DFT results

We ran HSE06 on B on Si's site in 3C-SiC [F-43m] (3C polytype, charge 0, spin 1/2, about C3v symmetry, nucleus: B with 3 C at 1.65 to 1.66 Å, part of the defect, 2.42 Å from the atom with the most spin) (remark: in a test radical the isotropic part was over 25% off the all-electron value) and found that its smallest-magnitude ¹¹B A-tensor principal component is 2.25 MHz, its intermediate-magnitude principal value of the ¹¹B hyperfine tensor is -4.33 MHz, its ¹¹B hyperfine tensor eigenvalue of largest magnitude is -4.33 MHz and its core-polarization contribution to the ¹¹B isotropic hyperfine coupling constant is -0.42 MHz.
We ran r2SCAN on the Σ3 CSL asymmetric tilt boundary in bcc W (GB planes (55-4) and (-1-18), rotation axis [1-10]) (remark: this method missed its lab check) and found that its interfacial energy of the grain boundary is 1.548 J/m^2 and its areal excess volume is 0.15 Å.
We ran PBEsol + spin-orbit coupling + Boltzmann transport on fcc Ir(111) with one adsorbed Ir atom per cell (slab supercell with a 102 Å² surface area per side) (remark: the same calculation in r2SCAN missed its lab check) and found that its 1 - p (0 for a specular surface) is 0.719, its thickness-normalized surface resistivity contribution, Δρ·t per surface, thick film is 4.48 μΩ cm nm, its effective diffuse-scattering area per defect is 22.9 Å² and its defect contribution to resistivity times film thickness, relative to the clean surface and normalized to 1 defect/nm² is 1.43 μΩ cm nm.
When a Pt atom (bonded to 8 C) of intact adsorbed Pt(MeCp)Me3 on clean amorphous InGaZnO4 (surface coverage 0.86 nm⁻²) is calculated with PBEsol ΔSCF on r2SCAN+rVV10 geometries (remark: not checked against measurements; one small patch, and a learned potential made the glass; less sure for a transition metal in a compound), the core-level Pt 4f7/2 binding-energy shift (relative to Pt bonded to 8 C in gaseous Pt(MeCp)Me3) is 0.58 eV.
When Mo(cyclo[C(CH2CH2)CHCHCHCH])(EtCp) adsorbed on Mo(110) is calculated with rev-vdW-DF2, the shortest Mo(adsorbate)–Mo(surface) bond length is 2.43 Å, the d(C_ads–Mo_surf), shortest is 2.16 Å, the d(H_ads–Mo_surf), shortest is 2.01 Å, the length of the longest Mo-C bond within the adsorbed species is 2.56 Å, the carbon–hydrogen bond length in the adsorbate is 1.16 Å and the longest carbon-carbon bond length in the adsorbate is 1.55 Å.
When dissociative electron attachment to gas-phase WF(NH2) yielding F⁻ and W(NH2) is calculated with ωB97M-V//ωB97X-D3(BJ) (remark: not checked against measurements; a ground state's spin is unsure), the reaction threshold energy from thermochemistry at 0 K is 2.80 eV.
When randomly placed Mo atoms on Al sites in Al5Mo [R-3c] (6.2 per 100 lattice sites, or 8% of the Al sites, atoms at rest, averaged over directions) is calculated with LDA + Kubo-Greenwood on PBEsol geometries (remark: not checked against measurements; the true value may be far higher, owing to localization), the ρ_res is 300 micro-ohm cm and the residual electrical resistivity normalized by defect concentration is 48 μΩ cm per % of sites.
We ran HSE06 (relaxed in HSE06) on O interstitial in amorphous Ga-Zn-O (Ga:Zn = 1:5) (where at net charge 0 the defect is a peroxide dumbbell, its two O ends bound to Zn at 1.99/2.02 Å and 2.05/2.12 Å respectively) (remark: a learned potential made the glass; not checked against measurements, and a related check on crystals missed; one site in one model) and found that its correlation energy U is -0.01 eV.
We ran r2SCAN+rVV10//rev-vdW-DF2 on the dissociation of adsorbed BO into adsorbed B and adsorbed O on the Si-terminated (111) surface of C54 TiSi2 (remark: not checked against measurements; the surface itself rearranges) and found that its reaction energy E_rxn, non-interacting separate adsorbates is -0.44 eV.
When the reaction RhCl(PF3)2* + AlH2* → Rh(PF3)2* + AlH2Cl* on Al/Rh-terminated RhAl(110) is calculated with r2SCAN+rVV10//rev-vdW-DF2 (remark: the same calculation in rev-vdW-DF2 missed its lab check; the barrier may be far too high, as the path may not begin at the reactant's lowest pose; no saddle was found on the path), the barrier along the proposed path, relative to the separately adsorbed reactants is 0.77 eV.
We ran scalar-relativistic r2SCAN on the Ge + Xe system (two neutral atoms in free space) (lowest-energy spin-unrestricted solution found) and found that its N_α − N_β at R = 1.5 Å is 2, its N_α − N_β at R = 1.6 Å is 2, its N_α − N_β at R = 1.8 Å is 2, its N_α − N_β at R = 2 Å is 2, its N_α − N_β at R = 2.2 Å is 2 and its N_α − N_β at R = 2.4 Å is 2.
We ran HSE06 on r2SCAN+rVV10 geometries on monoclinic ZrO2 of space group P21/c doped with Gd (12.5% of cation sites) and Si (6.25% of cation sites), compensated by vacancies on 3.12% of O sites (zero pressure, one Zr26Gd4Si2O62 SQS) (remark: not checked against measurements; the polar phase is strongly distorted; 4f levels left out) and found that its highest occupied level relative to that of the polar Pca2_1 phase, aligned at the anions is -0.02 eV and its CBM position referenced to the CBM of the polar Pca21 phase, using anion alignment is -0.12 eV.
When the reaction O-H* + HfCp2Cl2 → O-Hf(C5H5)2Cl* + HCl (HfCp2Cl2 = dichlorobis(cyclopentadienyl)hafnium) on methylated amorphous SiO2 with 2.8 × 10¹⁴ Si-CH3/cm² and 1.4 × 10¹⁴ OH/cm² (SiOCH model) (supercell area 1.45 nm², p_gas = 10 Pa) is calculated with transition-state theory on ωB97M-V//r2SCAN+rVV10 (remark: not checked against measurements; one patch of a glass that a learned potential made; the slab may have a lower form), the activation energy from the local Arrhenius slope for gaseous product desorption at 250 °C is 0.35 eV and the log10[k_des(product) (s⁻¹)] at 250 °C is 11.8.
When yttrium incorporated on the gallium sublattice (Y_Ga) in CuAu-ordered GaAlAs2 [P-4m2] (ordered alloy) is calculated with DD-RSH-CAM, the only stable charge state is 0.00 e.
We ran transition-state theory on ωB97M-V//r2SCAN+rVV10 on the reaction O-H* + Zr(NMe2)4 → O-Zr(NMe2)3* + HNMe2 (Zr(NMe2)4 = tetrakis(dimethylamido)zirconium) on a-HfO2 (6.7 OH/nm²) (supercell area 1.19 nm², p_gas = 10 Pa) (remark: not checked against measurements; an upper limit; one patch of a glass that a learned potential made; with estimated vibrations) and found that its activation energy from the local Arrhenius slope for gaseous product desorption at 250 °C is 1.01 eV and its log10[k_des(product) (s⁻¹)] at 250 °C is 9.4.
When benzotriazole adsorbed on bare Si(100), with buckled dimers (p(2×2)) (molecular adsorption, coverage 0.85 nm⁻²) is calculated with HSE06-D3//r2SCAN+rVV10 (remark: the same calculation in r2SCAN+rVV10 missed its lab check), the adsorption energy (negative if bound) is -2.27 eV.
We ran PBE0-D3(BJ) on r2SCAN+rVV10 geometries on the reaction Ta-O + HF → Ta-F + H-O of one molecule with one Ta-O bond in Ta2O5 in non-crystalline form (one bond chosen as representative, 2.07 Å long, coordination 6 O at the attacked Ta and 3 Ta at the leaving O, angles to the bond at that O 106° and 106°) (remark: a learned potential made the glass) and found that its computed E_g(Γ) before the molecule arrives is 5.48 eV and its computed Γ-point electronic gap of the cell in the initial state (molecule in place, not yet reacted) is 5.47 eV.
We ran r2SCAN on yttrium–cerium co-doped tetragonal Hf0.5Zr0.5O2 (P42/nmc), on 12.5% and 6.25% of cation sites respectively, with 3.12% of O sites vacant as compensation (zero pressure, one Hf13Zr13Y4Ce2O62 SQS) (remark: the tetragonal cell is distorted, and is tetragonal only on average; nearer to cubic than to tetragonal) and found that its pseudocubic lattice parameter, shortest axis is 5.146 Å, its pseudocubic lattice parameter b_pc, with a_pc ≤ b_pc ≤ c_pc is 5.161 Å and its largest pseudocubic lattice parameter is 5.166 Å.
We ran PBEsol on HSE06 geometries on a vacant oxygen site paired with chlorine incorporated on the oxygen sublattice (Va_O–Cl_O) in m-ZrO2 (charge -2, spin 1/2, on the O site with 4 Zr at a mean 2.21 Å and the O site with 3 Zr at a mean 2.09 Å, about C1 symmetry, nucleus: Zr with 5 O at 2.13 to 2.45 Å and 1 Cl at 2.41 Å, 3.19 Å from the atom with the most spin) (remark: hardly checked against measurements for such a metal; much of the isotropic part may be the PAW potential's error; the isotropic part is numerically unsure by about 3 MHz; the orbital term is left out, and may be large; the isotropic part lacks core polarization) and found that its ⁹¹Zr Fermi contact term A_iso is -7.00 MHz.
When Y4Co3Ga16 [P4/mmm] (r2SCAN-optimized geometry) is calculated with r2SCAN + spin-orbit coupling, the resistivity–mean free path product for transport along a, constant-λ approximation is 30.6 ×10⁻¹⁶ Ω m², the resistivity–mean free path product for transport along c, constant-λ approximation is 105 ×10⁻¹⁶ Ω m² and the ρ_0λ from the directionally averaged conductivity in the constant-mean-free-path approximation is 40.1 ×10⁻¹⁶ Ω m².
When Si on Hf's site in HfSiO4 [I41/amd] (charge 0, atom: Si with 5 O at 1.77 to 1.89 Å and 1 Si at 2.57 Å, part of the defect) is calculated with r2SCAN ΔSCF (remark: such values missed their lab check; the frozen core may make Si's shifts 10 to 20% too large), the E_B(Si 2p) − E_B(Si 2p, perfect crystal) is 2.48 eV, the initial-state contribution to the Si 2p core-level shift relative to the perfect crystal is 2.86 eV and the ΔE_B(Si 2p) due to final-state effects (vs. the pristine host) is -0.38 eV.
We ran PBEsol ΔSCF on r2SCAN+rVV10 geometries on a C atom (in C2H6In; bonded to 3 H and In; one of 2 alike) of reacted InMe3 (split into C2H6In (on Ge) and CH3 (on Ge)) on bare Ge(100), with buckled dimers (p(2×2)) (coverage 0.78 per nm²) (remark: not checked against measurements; other products may be lower) and found that its ΔE_B(C 1s) relative to gas-phase TMIn (C bound to 3 H and In) is -0.97 eV.
When cation–anion codoped Pca2₁ HfO2 (La on 6.25% of cation sites, F on 3.12% of anion sites) (zero pressure, one Hf30La2O62F2 SQS) is calculated with r2SCAN+rVV10 (remark: not checked against measurements), the computed E_gap (counting any defect levels) is 4.87 eV.
We ran rev-vdW-DF2 on Ti(CH3NCH2)(N(CH3)2)2Cp adsorbed on N/Ti-terminated TiN(100) (remark: this method missed its lab check) and found that its formation energy (reference phases: Ti(s), CH4(g), NH3(g), H2(g)) is 7.93 eV.
When NiAl [Pm-3m] (uniaxial tension along [100] superimposed on a constant hydrostatic pressure of 4 GPa, other stress components relaxed, stress and strain relative to the hydrostatic state) is calculated with r2SCAN, the true stress at 15% elongation is 9.88 GPa, the true stress at 17.5% elongation is 11.0 GPa, the true stress at 20% elongation is 12.2 GPa, the true stress at 22.5% elongation is 13.4 GPa, the true stress at 25% elongation is 15.4 GPa and the true stress at 27.5% elongation is 18.0 GPa.
When the reaction MoBr* → Mo* + Br* on Mo/N-terminated β-Mo2N(001) is calculated with rev-vdW-DF2, the Mo-Br bond length in the transition state (breaking bond) is 3.20 Å, the imaginary frequency of the transition state (magnitude, rigid slab) is 52 1/cm, the Bader charge on the adsorbate in the transition state (net) is -0.47 e and the E_ZPE(TS) − E_ZPE(IS) is -0.01 eV.
When gaseous Co(CO)4⁺ (triplet, cation of: tetracarbonylcobalt) is calculated with B2GP-PLYP-D3(BJ)//ωB97X-D3(BJ) (remark: a ground state's spin is unsure), the E(singlet) − E(triplet) is -0.09 eV.
We ran r2SCAN on the substitutional W-P pair (both on Cu sites) in Cu [Fm-3m] (supercell, N_sites = 108) and found that its W–P interatomic distance (most energetically favourable geometry identified) is 2.44 Å.
We ran r2SCAN on an O atom (bonded to 1 In, 1 Ga and 1 Zn; 2.64 Å from the defect) at an O vacancy holding two H (charge 0; as two H on metals; the missing O was bonded to 1 In, 1 Ga and 1 Zn; nearest metals Ga at 2.2 Å, Zn at 2.2 Å, In at 2.3 Å, Zn at 3.3 Å and Zn at 3.5 Å) in amorphous In-Ga-Zn-O (In:Ga:Zn = 1:3:6) (remark: such values missed their lab check; a learned potential made the glass) and found that its ¹⁷O QCC (C_Q) is 4.56 MHz and its quadrupole asymmetry parameter η is 0.74.
We ran ωB97M-V/SMD//B3LYP-D4 on the third transition state for cleavage of the Ta–O bond in the Ta2O5 cluster model TaO(OH)2-OTaO(OH)2 by H2PO4⁻ in aqueous solution (3 further explicit waters, etchant at 1 mol/L, a path on which the metal first binds the new group; at this point: Ta-O breaks) and found that its Wiberg bond order between the central Ta and the leaving O is 0.04, its intrinsic atomic orbital partial charge on the central tantalum atom is 1.92 e and its leaving O atom charge (IAO) is -0.84 e.
We ran transition-state theory on r2SCAN+rVV10 on the reaction Si-CH3 + HCl → Si-Cl + CH4 of one molecule with one Si-CH3 bond in amorphous hydrogenated silicon carbide (a-SiC:H) containing 42 at.% hydrogen (Si40C44H60 model) (at one 1.89 Å bond picked as typical, with the attacked Si bonded to 3 C and 1 Si, and the leaving C to 3 H and 1 Si at angles of 107°, 107° and 119° to the bond) (remark: not checked against measurements; the glass is a bond-switching model; the highest of 2 saddles; no tunnelling or back reaction) and found that its log10(A/s⁻¹) at 900 °C (ZPE term included in A) is 11.0.
When gaseous PtI2 (10 Pa in a N2 background of 100 Pa) is calculated with unimolecular rate theory on ωB97M(2)//PBE0-D3(BJ) (remark: the same calculation in ωB97M-V missed its lab check on main-group rates; spin-orbit coupling is treated only roughly; the program warned about an electronic state), the log10 of an upper bound on the summed rates of all one-step unimolecular decomposition channels in s⁻¹ at 100 °C is -21.7, the log10 of an upper bound on the summed rates of all one-step unimolecular decomposition channels in s⁻¹ at 200 °C is -15.0, the log10 of an upper bound on the summed rates of all one-step unimolecular decomposition channels in s⁻¹ at 300 °C is -10.7, the log10 of an upper bound on the summed rates of all one-step unimolecular decomposition channels in s⁻¹ at 400 °C is -7.7 and the temperature where the upper bound to the summed rate of one-step unimolecular decomposition pathways equals 0.01 s⁻¹ is 745 °C.